First-principles data

amorphous InGaZnO4 with a low mass density of 5.53 g cm⁻³, O atom (bonded to 2 In and 1 Ga; 3.23 Å from the defect) at an O vacancy holding one H (charge +1; as H on metal; the missing O was bonded to 1 In, 1 Ga and 1 Zn; nearest metals Ga at 1.7 Å, Zn at 2.0 Å, In at 2.3 Å, Ga at 2.8 Å and Ga at 3.3 Å)
functional: LAK on r2SCAN geometries
remark: such values missed their lab check; a learned potential made the glass; includes a lasting rearrangement of the glass
¹⁷O quadrupolar coupling constant C_Q: 4.91 MHz